amorphous oxide of Ga and Zn in the atomic ratio 2:1, Zn atom (neighbours O at 1.95, 1.97, 2.06 and 2.12 Å; nearest metal Ga at 2.84 Å; 3.94 Å from the defect) at an O vacancy (charge +2; the missing O was bonded to 3 Ga; nearest metals Ga at 2.5 Å, Ga at 3.3 Å, Zn at 3.3 Å, Zn at 3.4 Å and Ga at 3.5 Å) by HSE06 on r2SCAN geometries (remark: such values missed their lab check; a learned potential made the glass; includes a lasting rearrangement of the glass) → ⁶⁷Zn quadrupole coupling C_Q (eQV_zz/h) -21.4 MHz, EFG asymmetry parameter η 0.82
amorphous oxide of Ga and Zn in the atomic ratio 1:5, Zn atom (bonded to 4 O; 3.16 Å from the defect) at an O vacancy (charge 0; the missing O was bonded to 5 Zn; nearest metals Zn at 1.9 Å, Zn at 2.0 Å, Zn at 2.1 Å, Zn at 2.4 Å and Zn at 2.6 Å) by LAK on r2SCAN geometries (remark: such values missed their lab check; a learned potential made the glass) → ⁶⁷Zn quadrupole coupling C_Q (eQV_zz/h) 35.5 MHz
amorphous oxide of Ga and Zn in the atomic ratio 1:2, Zn atom (neighbours O at 1.89, 1.98 and 1.99 Å; nearest metal Zn at 2.72 Å; 2.09 Å from the defect) at an O vacancy (charge +2; the missing O was bonded to 1 Ga and 3 Zn; nearest metals Zn at 2.1 Å, Ga at 2.3 Å, Zn at 2.5 Å, Zn at 2.7 Å and Zn at 2.9 Å) by HSE06 on r2SCAN geometries (remark: such values missed their lab check; a learned potential made the glass; includes a lasting rearrangement of the glass) → ⁶⁷Zn quadrupole coupling C_Q (eQV_zz/h) 39.9 MHz, EFG asymmetry parameter η 0.64
amorphous oxide of In and Zn in the atomic ratio 1:2, Zn atom (bonded to 4 O at 1.99 to 2.04 Å) (the higher in coupling of 2 such), defect-free, quenched sample 5 by HSE06 on r2SCAN geometries (remark: such values missed their lab check; a learned potential made the glass) → ⁶⁷Zn quadrupole coupling C_Q (eQV_zz/h) 17.8 MHz
amorphous In-Zn oxide (In:Zn = 1:5), Zn atom (bonded to 3 O and 1 H; to 4 O without the defect; 1.89 Å from the defect) at an O vacancy holding one H (charge +1; as H on metal; the missing O was bonded to 4 Zn; nearest metals Zn at 1.9 Å, Zn at 1.9 Å, Zn at 2.1 Å, Zn at 2.6 Å and Zn at 3.2 Å) by r2SCAN (remark: such values missed their lab check; a learned potential made the glass) → ⁶⁷Zn quadrupole coupling C_Q (eQV_zz/h) 26.1 MHz, EFG asymmetry parameter η 0.58
amorphous Ga-Zn oxide (Ga:Zn = 1:1), Zn atom (bonded to 4 O; 2.61 Å from the defect) at an O vacancy holding two H (charge +2; as one H on metal and a hydroxyl; the missing O was bonded to 2 Ga and 1 Zn; nearest metals Ga at 1.8 Å, Zn at 2.2 Å, Ga at 2.9 Å, Zn at 3.1 Å and Ga at 3.2 Å) by r2SCAN (remark: such values missed their lab check; a learned potential made the glass) → ⁶⁷Zn quadrupole coupling C_Q (eQV_zz/h) 27.9 MHz, EFG asymmetry parameter η 0.76
amorphous Ga-Zn oxide (Ga:Zn = 5:1), Zn atom (bonded to 4 O; to 5 O without the defect; 3.60 Å from the defect) at an O vacancy with one H 2.0 Å away (charge -1; as H on metal; the missing O was bonded to 3 Ga; the metals nearest to the vacant site are Ga at 1.2 Å, Ga at 1.5 Å, Ga at 2.9 Å, Ga at 3.3 Å and Ga at 3.5 Å) by LAK on r2SCAN geometries (remark: such values missed their lab check; a learned potential made the glass; metals trap two of the electrons; includes a lasting rearrangement of the glass) → ⁶⁷Zn quadrupole coupling C_Q (eQV_zz/h) 25.4 MHz
amorphous In-Ga-Zn-O (In:Ga:Zn = 5:1:6), Zn atom (bonded to 4 O; 3.66 Å from the defect) at an O vacancy with one H 2.5 Å away (charge -1; as H on metal; the missing O was bonded to 3 In; the metals nearest to the vacant site are In at 1.9 Å, In at 2.2 Å, In at 2.4 Å, In at 2.5 Å and Ga at 3.6 Å) by r2SCAN (remark: such values missed their lab check; a learned potential made the glass; it may ionize in a larger cell; metals trap two of the electrons, and in HSE06 such forms are almost never as stable as charge +1; includes a lasting rearrangement of the glass) → ⁶⁷Zn quadrupole coupling C_Q (eQV_zz/h) 14.5 MHz, EFG asymmetry parameter η 0.86
amorphous oxide of In and Zn in the atomic ratio 1:1, Zn atom (bonded to 4 O; 2.39 Å from the defect) at interstitial H (charge -1; as H on metal; nearest metals Zn at 1.6 Å, In at 2.0 Å, Zn at 2.4 Å, Zn at 2.7 Å and Zn at 3.1 Å) by LAK on r2SCAN geometries (remark: such values missed their lab check; a learned potential made the glass; usually not the lowest form at this charge; includes a lasting rearrangement of the glass) → ⁶⁷Zn quadrupole coupling C_Q (eQV_zz/h) -22.0 MHz
amorphous In-Ga-Zn-O (In:Ga:Zn = 1:1:2), Zn atom (bonded to 4 O; 3.07 Å from the defect) at an O vacancy with one H 2.2 Å away (charge -1; as H on metal; the missing O was bonded to 2 Ga and 1 Zn; the metals nearest to the vacant site are Ga at 1.6 Å, Zn at 1.7 Å, Ga at 2.7 Å, Zn at 3.1 Å and Zn at 3.2 Å) by r2SCAN (remark: such values missed their lab check; a learned potential made the glass; metals trap two of the electrons, and in HSE06 such forms are almost never as stable as charge +1; includes a lasting rearrangement of the glass) → ⁶⁷Zn quadrupole coupling C_Q (eQV_zz/h) -21.0 MHz, EFG asymmetry parameter η 0.30
amorphous InGaZnO4 (a-InGaZnO4), Zn atom (bonded to 4 O; 2.67 Å from the defect) at interstitial H (charge -1; as H on metal; nearest metals Ga at 1.7 Å, Zn at 1.7 Å, Zn at 2.7 Å, Ga at 3.3 Å and Ga at 3.3 Å) by HSE06 on r2SCAN geometries (remark: such values missed their lab check; a learned potential made the glass; usually not the lowest form at this charge; includes a lasting rearrangement of the glass) → ⁶⁷Zn quadrupole coupling C_Q (eQV_zz/h) -20.5 MHz
amorphous In-Ga-Zn oxide (In:Ga:Zn = 2:1:2), Zn atom (bonded to 4 O at 1.93 to 2.03 Å) (the lower in coupling of 2 such), defect-free, quenched sample 6 by r2SCAN (remark: such values missed their lab check; a learned potential made the glass) → ⁶⁷Zn quadrupole coupling C_Q (eQV_zz/h) -15.8 MHz, EFG asymmetry parameter η 0.38
amorphous oxide of In and Zn in the atomic ratio 1:3, Zn atom (bonded to 4 O; 3.65 Å from the defect) at interstitial H (charge -1; as H on metal; nearest metals Zn at 1.6 Å, In at 1.9 Å, Zn at 2.7 Å, Zn at 3.0 Å and Zn at 3.1 Å) by HSE06 on r2SCAN geometries (remark: such values missed their lab check; a learned potential made the glass; usually not the lowest form at this charge) → ⁶⁷Zn quadrupole coupling C_Q (eQV_zz/h) -17.0 MHz
amorphous In-Ga-Zn-O (In:Ga:Zn = 1:1:4), Zn atom (bonded to 5 O at 1.96 to 2.27 Å), defect-free, quenched sample 5 by HSE06 on r2SCAN geometries (remark: such values missed their lab check; a learned potential made the glass) → ⁶⁷Zn quadrupole coupling C_Q (eQV_zz/h) -17.5 MHz
amorphous In-Ga-Zn-O (In:Ga:Zn = 1:3:6), Zn atom (bonded to 4 O; 2.77 Å from the defect) at interstitial H (charge +1; as a hydroxyl; nearest metals Zn at 2.2 Å, Zn at 2.4 Å, Ga at 2.4 Å, In at 2.7 Å and Zn at 2.8 Å) by LAK on r2SCAN geometries (remark: such values missed their lab check; a learned potential made the glass) → ⁶⁷Zn quadrupole coupling C_Q (eQV_zz/h) -15.4 MHz
amorphous In-Ga-Zn-O (In:Ga:Zn = 4:2:3), Zn atom (bonded to 4 O; 3.86 Å from the defect) at interstitial H (charge +1; as a hydroxyl; nearest metals In at 2.6 Å, In at 2.7 Å, In at 2.8 Å, In at 2.9 Å and Ga at 3.1 Å) by r2SCAN (remark: such values missed their lab check; a learned potential made the glass) → ⁶⁷Zn quadrupole coupling C_Q (eQV_zz/h) 9.0 MHz, EFG asymmetry parameter η 0.56
amorphous In-Ga-Zn oxide (In:Ga:Zn = 3:1:2), Zn atom (bonded to 4 O; 2.29 Å from the defect) at interstitial H (charge -1; as H on metal; nearest metals In at 1.9 Å, In at 2.0 Å, Zn at 2.3 Å, Zn at 2.8 Å and In at 3.2 Å) by r2SCAN (remark: such values missed their lab check; a learned potential made the glass; usually not the lowest form at this charge) → ⁶⁷Zn quadrupole coupling C_Q (eQV_zz/h) 17.2 MHz, EFG asymmetry parameter η 0.68
amorphous In-Ga-Zn oxide (In:Ga:Zn = 2:1:3), Zn atom (bonded to 4 O; to 5 O without the defect; 2.45 Å from the defect) at an O vacancy holding two H (charge +2; as one H on metal and a hydroxyl; the missing O was bonded to 3 In and 1 Zn; nearest metals In at 2.1 Å, In at 2.1 Å, Zn at 2.5 Å, In at 2.6 Å and Zn at 3.2 Å) by r2SCAN (remark: such values missed their lab check; a learned potential made the glass) → ⁶⁷Zn quadrupole coupling C_Q (eQV_zz/h) 19.0 MHz, EFG asymmetry parameter η 0.25
amorphous oxide of In and Zn in the atomic ratio 2:1, Zn atom (bonded to 4 O; 2.76 Å from the defect) at interstitial H (charge +1; as a hydroxyl; nearest metals Zn at 2.4 Å, In at 2.6 Å, Zn at 2.8 Å, In at 2.9 Å and In at 2.9 Å) by LAK on r2SCAN geometries (remark: such values missed their lab check; a learned potential made the glass; the sign means little, as η is near 1) → ⁶⁷Zn quadrupole coupling C_Q (eQV_zz/h) -14.7 MHz